Computed values

When ZrCuGeAs in P4/nmm is calculated with r2SCAN meta-GGA, the interband imaginary permittivity ε″ at 0.5 eV is 46, the interband imaginary permittivity ε″ at 0.75 eV is 38, the interband imaginary permittivity ε″ at 1 eV is 27, the interband imaginary permittivity ε″ at 1.25 eV is 22, the interband imaginary permittivity ε″ at 1.5 eV is 22 and the interband imaginary permittivity ε″ at 2 eV is 19.
We ran r2SCAN meta-GGA on Ga3Ge2RuSc3 in P-62m and found that its interband imaginary permittivity ε″ at 0.5 eV is 17, its interband imaginary permittivity ε″ at 0.75 eV is 21, its interband imaginary permittivity ε″ at 1 eV is 26, its interband imaginary permittivity ε″ at 1.25 eV is 17, its interband imaginary permittivity ε″ at 1.5 eV is 18 and its interband imaginary permittivity ε″ at 2 eV is 19.